Computed values

## Ru [P63/mmc], jump of one solute Hf atom into a neighboring Ru vacancy, 2.7 Å jump with fractional vector 1, 1, 0
PBEsol + a wind-force scattering model results
remark: the same calculation in r2SCAN missed its lab check; its sign is often wrong in transition metals
electron-wind coefficient K, the wind's effective charge times the resistivity (negative if pushed along the electron flow) (current along the jump): 54 μΩ cm

## CuAl2 [I4/mcm], jump of one host Al atom into a neighboring Al vacancy, 2.7 Å jump with fractional vector -0.32, -0.32, 0
RPBE + a wind-force scattering model results
remark: the same calculation in r2SCAN missed its lab check
electron-wind coefficient K, the wind's effective charge times the resistivity (negative if pushed along the electron flow) (current along the jump): -74 μΩ cm

## Pd₂Al₃ [P-3m1, No. 164], migration of a lattice Pd atom into a neighboring V_Pd site, 2.93 Å jump with fractional vector 0.33, 0.67, -0.31
LAK + a wind-force scattering model results
remark: the same calculation in r2SCAN missed its lab check; its sign is often wrong in transition metals
electron-wind coefficient K, the wind's effective charge times the resistivity (negative if pushed along the electron flow) (current along the jump): -285 μΩ cm

## Mo3Al [Pm-3n], jump of one host Mo atom into a neighboring Mo vacancy, 2.47 Å jump with fractional vector 0.5, 0, 0
RPBE + a wind-force scattering model results
remark: the same calculation in r2SCAN missed its lab check; the calculated sign isn't robust; its sign is often wrong in transition metals
electron-wind coefficient K, the wind's effective charge times the resistivity (negative if pushed along the electron flow) (current along the jump): -89 μΩ cm